Calculated properties

crystal	symmetry	method	result
AlScLa₂O	P4/mmm	r²SCAN	electron occupation of the 3p subshell per aluminum atom 2.1; EF-referenced center of mass of the occupied Al 3p partial DOS -1.32 eV; electron occupation of the 2p subshell per oxygen atom 4.8; EF-referenced center of mass of the occupied O 2p partial DOS -5.69 eV
CsRbB₂H₈	P3̄m1	r2SCAN shifted to the HSE06 gap	direct optical absorption onset E_onset at 1 μm⁻¹ 7.54 eV; calculated absorption onset relative to the band gap 0.07 eV; direct optical absorption onset E_onset at 10 μm⁻¹ 7.68 eV; optical absorption coefficient for vertical transitions at a wavelength of 589 nm 0.00 per μm; maximum theoretical PV efficiency for a 0.5-micrometer-thick absorber (direct absorption only) 0.0 %
RhNb₈	I4/mmm	r²SCAN	11 component of the elastic stiffness tensor in Voigt notation 297 GPa; 12 component of the elastic stiffness tensor in Voigt notation 143 GPa; 13 component of the elastic stiffness tensor in Voigt notation 142 GPa; 33 component of the elastic stiffness tensor in Voigt notation 280 GPa; 44 component of the elastic stiffness tensor in Voigt notation 41.5 GPa; 66 component of the elastic stiffness tensor in Voigt notation 52.9 GPa
Ca3Zn2Sn4	C2/m	r²SCAN	mean interband ε″ (800–2500 nm) 15
V₂PuCaO₈	I4̄m2	r2SCAN+U	volume per atom 13.6 Å³ per atom
Ga₂RhNiSr	I4̄m2	r²SCAN	electric field gradient (EFG) Vzz at strontium nuclei -6.80 ×10²¹ V/m²; quadrupole asymmetry parameter for strontium 0.00; magnitude of CQ(Sr) 50.2 MHz; highest-frequency Sr NQR line 8.36 MHz; electric field gradient (EFG) Vzz at nickel nuclei -1.04 ×10²¹ V/m²; quadrupole asymmetry parameter for nickel 0.00
UTe₂Br₂	C2/m	r2SCAN+rVV10	energy above the ground-state hull 22 meV per atom; cohesive energy 3.94 eV per atom; ρ_calc 6.38 g/cm^3; formation energy per atom including spin-orbit coupling -1.136 eV per atom
Pr3Pt4	R-3	r²SCAN	electronic DOS at the Fermi energy 0.44 per eV per atom